Computed values

| compound | case | functional | binding energy of an extra silicon atom to the host lattice [eV] | excess volume of the cell with one added Si atom over the pristine cell [Å^3] | M_tot(host cell + one Si atom) − M_tot(host cell) [μ_B] |
|---|---|---|---|---|---|
| C40 niobium disilicide | Siᵢ | r2SCAN | -2.78 | 23.2 | 0.00 |